{"formula": "Ga2GeO5", "sg": "Cmcm", "case": "holes", "xc": "r²SCAN+SOC", "Seebeck coefficient α for a doping density of 1e+18/cm³ at 600 K [uV/K]": 758, "Seebeck coefficient α for a doping density of 1e+19/cm³ at 600 K [uV/K]": 560, "Seebeck coefficient α for a doping density of 1e+20/cm³ at 600 K [uV/K]": 363, "Seebeck coefficient α for a doping density of 1e+21/cm³ at 600 K [uV/K]": 179}